First-principles data

With DFT-r2SCAN, we obtain for LaCuON [P4/nmm] a mean interband ε2 from 800 to 2500 nm of 4.4.